[MoO(H3SiO4)(OH)2(H2O)2] species in an aqueous medium, distorted octahedral, doublet, ligand bound by 1 O, protonated at O ×3; ligand, in any protonation state: silicate
functional: B3LYP-D4/C-PCM with no outer waters
bond length from Mo to the ligand's O: 1.998 Å
bond length from Mo to oxo: 1.686 Å
shortest bond length from Mo to hydroxide: 1.937 Å
longest bond length from Mo to hydroxide: 1.950 Å
shortest bond length from Mo to water: 2.158 Å
longest bond length from Mo to water: 2.620 Å